DFT results

orthorhombic HgZn2Se3 [Immm, No. 71], at 7.5 gigapascals / DFT (PBEsol) / a-axis lattice constant: 3.703 Å / unit-cell parameter b: 5.268 Å / c: 11.31 Å / D_calc: 8.555 g/cm3 / average distance from each atom to its closest neighbor: 2.565 Å / smallest first-neighbour distance of selenium: 2.532 Å